r2SCAN+U+rVV10 shifted to the HSE06 gap gives RbCoFe2Br8 (space group P1, no. 1) a refractive index at 589 nm at 24° to the c axis of 2.06, a n(589 nm) at 53° from the b axis of 2.08 and an index of refraction at 44° to the a-axis for a wavelength of 589 nm of 2.12.

r2SCAN shifted to the HSE06 gap predicts that Na4TeO5 (space group P-1, no. 2) has a n(589 nm) at 35° from the b axis of 1.70, an index of refraction at 43° to the a-axis for a wavelength of 589 nm of 1.73 and a refractive index at 589 nm at 18° to the c axis of 1.74.

r2SCAN+rVV10 shifted to the HSE06 gap gives Cu(NO3)2 (space group P-1) a refractive index at 589 nm at 8° to the c axis of 1.55, a n(589 nm) at 53° from the b axis of 1.97 and an index of refraction at 24° to the a-axis for a wavelength of 589 nm of 2.09.

r2SCAN+rVV10 shifted to the HSE06 gap predicts that Cd2SbP2I (space group C2/c, no. 15) has an index of refraction along b at a wavelength of 589 nm of 3.49, a refractive index n along [100] at λ = 589 nm of 3.49 and an index of refraction at 589 nm for light polarized perpendicular to the ab-plane of 3.61.

r2SCAN+rVV10 shifted to the HSE06 gap gives C20H18I2N2O6Pd (space group P-1, no. 2) an index of refraction at 45° to the a-axis for a wavelength of 589 nm of 1.59, a n(589 nm) at 37° from the b axis of 2.03 and a refractive index at 589 nm at 32° to the c axis of 2.14.

r2SCAN shifted to the HSE06 gap gives RbTaB2O6 (space group Pmn2_1, no. 31) a refractive index n along [100] at λ = 589 nm of 1.74, an index of refraction along b at a wavelength of 589 nm of 1.78 and a c-axis refractive index at 589 nm of 1.75.

r2SCAN shifted to the HSE06 gap predicts that EuZnAsH (space group P3m1, no. 156) has a no(589 nm) of 3.90 and a c-axis refractive index at 589 nm of 3.70.

r2SCAN+U shifted to the HSE06 gap gives Bi2FeTiO6 (space group P1, no. 1) an index of refraction at 589 nm for light polarized perpendicular to the ab-plane of 2.54, a n(589 nm) at 4° from the b axis of 2.65 and an index of refraction at 24° to the a-axis for a wavelength of 589 nm of 2.67.

r2SCAN shifted to the HSE06 gap gives Ag3Sc3TiS8 (space group R-3m, no. 166) a no(589 nm) of 3.50 and a c-axis refractive index at 589 nm of 3.34.

r2SCAN+U shifted to the HSE06 gap predicts that LiMnF4·H2O (space group Pnma, no. 62) has a refractive index n along [100] at λ = 589 nm of 1.57, an index of refraction along b at a wavelength of 589 nm of 1.57 and a c-axis refractive index at 589 nm of 1.55.

r2SCAN+U+rVV10 shifted to the HSE06 gap predicts that Tl2MnI2Br2 (space group C2/m, no. 12) has an index of refraction at 20° to the a-axis for a wavelength of 589 nm of 2.29, a refractive index at 589 nm at 51° to the c axis of 2.36 and an index of refraction along b at a wavelength of 589 nm of 2.37.

r2SCAN shifted to the HSE06 gap gives PbCd2F6 (space group C2/m) a refractive index n along [100] at λ = 589 nm of 1.60, an index of refraction along b at a wavelength of 589 nm of 1.61 and an index of refraction at 589 nm for light polarized perpendicular to the ab-plane of 1.62.

r2SCAN shifted to the HSE06 gap predicts that Tb2SiO4Se (space group Pbcm, no. 57) has a refractive index n along [100] at λ = 589 nm of 2.26, an index of refraction along b at a wavelength of 589 nm of 2.25 and a c-axis refractive index at 589 nm of 2.22.

r2SCAN+rVV10 shifted to the HSE06 gap gives Cs4InSbCl12 (space group P4/mmm, no. 123) a no(589 nm) of 1.84 and a c-axis refractive index at 589 nm of 1.86.

r2SCAN+rVV10 shifted to the HSE06 gap gives Dy(NO3)3 (space group P2_1/c, no. 14) an index of refraction along b at a wavelength of 589 nm of 1.67, an index of refraction at 35° to the a-axis for a wavelength of 589 nm of 1.69 and a refractive index at 589 nm at 38° to the c axis of 1.81.

r2SCAN shifted to the HSE06 gap gives hexagonal plutonium trihydride (space group P6_3/mmc, no. 194) a no(589 nm) of 2.81 and a c-axis refractive index at 589 nm of 3.19.

r2SCAN shifted to the HSE06 gap predicts that NaHoP4O12 (space group P2_1/c, no. 14) has an index of refraction along b at a wavelength of 589 nm of 1.60, a refractive index n along [100] at λ = 589 nm of 1.60 and an index of refraction at 589 nm for light polarized perpendicular to the ab-plane of 1.63.

r2SCAN+U shifted to the HSE06 gap gives MnAlW2O8 (space group Pc) an index of refraction along b at a wavelength of 589 nm of 2.46, an index of refraction at 51° to the a-axis for a wavelength of 589 nm of 2.53 and a refractive index at 589 nm at 23° to the c axis of 2.70.

r2SCAN shifted to the HSE06 gap predicts that BaSc2(P2O7)2 (space group P-1) has a refractive index at 589 nm at 37° to the c axis of 1.61, a n(589 nm) at 37° from the b axis of 1.63 and an index of refraction at 44° to the a-axis for a wavelength of 589 nm of 1.64.

r2SCAN+rVV10 shifted to the HSE06 gap predicts that BaCdOSe (space group P6_3mc, no. 186) has a no(589 nm) of 2.41 and a c-axis refractive index at 589 nm of 2.20.

r2SCAN shifted to the HSE06 gap predicts that Ba3LaAl2O8 (space group P2/c, no. 13) has an index of refraction along b at a wavelength of 589 nm of 1.84, an index of refraction at 9° to the a-axis for a wavelength of 589 nm of 1.91 and a principal refractive index at 589 nm (axis nearly normal to the ab plane) of 2.39.

r2SCAN shifted to the HSE06 gap predicts that PbIn2O5 (space group Cmcm, no. 63) has a refractive index n along [100] at λ = 589 nm of 2.17, an index of refraction along b at a wavelength of 589 nm of 2.24 and a c-axis refractive index at 589 nm of 2.36.

r2SCAN+rVV10 shifted to the HSE06 gap gives C9H14N4O (space group P-1, no. 2) a n(589 nm) at 44° from the b axis of 1.58, a refractive index at 589 nm at 37° to the c axis of 1.70 and a n(589 nm) at 46° from the b axis of 1.75.

r2SCAN shifted to the HSE06 gap gives CuPtGaO4 (space group Imma, no. 74) a refractive index n along [100] at λ = 589 nm of 4.23, an index of refraction along b at a wavelength of 589 nm of 3.75 and a c-axis refractive index at 589 nm of 3.79.